{"formula": "CuLi2RbS2", "sg": "No. 139", "xc": "DD-r2SCANH", "calculated Eg^dir [eV]": 5.236}
{"formula": "silicon monotelluride", "sg": "No. 36", "case": "-2% biaxial strain in the (010) plane", "xc": "r2SCAN+D3(BJ)", "calculated Eg^dir [eV]": 0.632}
{"formula": "Cd3BeTe3S", "sg": "No. 8", "case": "on the lattice of BeZn3Te3S", "xc": "HSE06", "calculated Eg^dir [eV]": 2.158}
{"formula": "MgGa2GeN4", "sg": "Pm", "xc": "r2SCAN0", "calculated Eg^dir [eV]": 3.895}
{"formula": "Mg2C", "sg": "Fm-3m", "xc": "B3LYP", "calculated Eg^dir [eV]": 2.877}
{"formula": "SnTiS4", "sg": "No. 82", "xc": "B1WC", "calculated Eg^dir [eV]": 2.285}
{"formula": "LaAlCO", "sg": "P63mc", "xc": "HSE06", "calculated Eg^dir [eV]": 2.321}
{"formula": "ordered Cu2Si0.5Ge0.5S3", "sg": "No. 8", "case": "on the lattice of Cu4SiGeSe6", "xc": "HSE06", "calculated Eg^dir [eV]": 0.369}